When Ni7Al2Ga2 (P-6m2) (-1% biaxial strain in the (0001) plane) is calculated with DFT-PBE, the V/N is 12.3 Å³/atom.
We ran Stillinger-Weber (force field) on ordered Cd0.5Zn0.5S (P6_3mc) ((10-10)-plane biaxial strain: +2%) and found that its V/N is 22.7 Å³/atom.
When Ga3PAsSb (Imm2) is calculated with PET-OMat-S (machine-learned potential), the V/N is 24.8 Å³/atom.
We ran DFT-r2SCAN on InAlB2N4 (Pm) and found that its V/N is 10.3 Å³/atom.
When Zn2SnO3 (P6_3mc) is calculated with DFT-PBE, the V/N is 14.6 Å³/atom.
When ordered Mg0.125Zn0.875O (R3m) ((10-10)-plane biaxial strain: -1%) is calculated with PET-OMAD-S (machine-learned potential), the V/N is 11.7 Å³/atom.
We ran DFT-PBEsol on TaNbCSi (R3m) (pressurized to 10 GPa) and found that its V/N is 13.3 Å³/atom.
When Sn2BiKO6 (C2/m) is calculated with r2SCAN+D3(BJ), the V/N is 17.8 Å³/atom.
When ordered Rb0.5Li0.5Au (P4/mmm) (pressurized to 8 GPa) is calculated with DFT-PBEsol, the V/N is 18.3 Å³/atom.
When WGeSi (Cm) (uniaxial [010] strain of +2%) is calculated with MACE-MPA-0 (machine-learned potential), the V/N is 14.6 Å³/atom.
We ran PET-OMAD-S (machine-learned potential) on WTaC2 (Imma) and found that its V/N is 10.6 Å³/atom.
We ran rVV10 on GaGe2SbTe5 (P3m1) ((0001)-plane biaxial strain: +1.5%) and found that its V/N is 30.3 Å³/atom.
We ran DFT-PBE on Ni2YB2C (I4/mmm) (uniaxial [001] strain of -3%) and found that its V/N is 10.8 Å³/atom.
When TiMoN2 (P63/mmc) (-3% biaxial strain in the (0001) plane) is calculated with PET-OMat-S (machine-learned potential), the V/N is 9.4 Å³/atom.
When OsLiO3 (R-3c) ((0001)-plane biaxial strain: -1.5%) is calculated with LAK, the V/N is 10.0 Å³/atom.
When AlGaNP (P3m1) is calculated with DFT-PBE, the V/N is 15.7 Å³/atom.